* KMg4As3 (R-3m), on the lattice of KMg4Sb3: hybrid DFT (HSE06) CBM effective mass 0.12 m0
* MgCuAlTe3 (Cm): hybrid DFT (HSE06) ⟨dNN⟩ (Al site, 4-fold coordination) 2.645 Å
* Cu3CS4 (I-42m), -1% uniaxial strain along [001]: DFT (r2SCAN) total energy per atom referenced to zero strain 0.333 meV/atom, tension-positive uniaxial stress -0.756 GPa
* InAl2Ga2Sb5 (Cm), Cm order: PET-OMat-S (machine-learned potential) aggregate compressional wave velocity VP 3.973 km/s, polycrystalline transverse sound velocity 2.268 km/s, elastic-constant Debye temperature TD 238.0 K
* FeCoGa (P3m1): DFT (PBEsol) formation energy -0.22 eV/atom
* Nb2Ru5Co (Pmmm): DFT (LDA) (remark: doubtful: it includes the strain energy of another functional's geometry) formation energy -0.13 eV/atom
* In2Ga3Al2P7 (R3m): MACE-MPA-0 (machine-learned potential) (remark: without LO-TO splitting) maximum zone-center phonon frequency (no LO-TO splitting) 425 1/cm
* Ga7AlS8 (P3m1): HSE06+D3 mean atomic volume 22.0 Å3/atom
* CaMn3SiGe3O12 (R-3): hybrid DFT (HSE06) (remark: not the ground state) mean atomic volume 9.6 Å3/atom
* bismuth bromide (R-3): DFT (LDA) elastic modulus C33 22.66 GPa, elastic modulus C44 7.76 GPa, ν_VRH 0.288
* KUCuS3 (Cmcm): DFT (LDA) electronic DOS in a window of about ±0.4 eV centered on the Fermi energy 1.028 states/eV per atom, degree of spin polarisation around EF 93.93 %, maximum local spin moment 1.723 μB
* copper(I) azide (I41/amd), at 2 GPa: r2SCAN-L calculated band gap 0.92 eV; vs measured: CuN3 (I41/a) at ambient pressure: band gap 4.17 eV
* VNiGe (P-6m2): DFT (r2SCAN) mean atomic volume 12.6 Å3/atom
* germanium disulfide (P21/c), on the lattice of SiS2: r2SCANh calculated lowest direct band-gap energy E_dir 3.587 eV
* MgTiSi2O7 (C2): DFT (PBEsol) threshold energy for strong absorption (10 per micrometer) 3.514 eV, reflectivity at 589 nm 12.61 %, refractive index n (λ = 589 nm) 2.102, imaginary refractive index (589 nm) 0.000, refractive index n (λ = 193 nm) 1.942, imaginary refractive index (193 nm) 0.733
* half-Heusler NbIrGe: PET-OMat-S (machine-learned potential) minimum optical phonon frequency ω_min at the Γ point (imaginary modes negative) 191.3 1/cm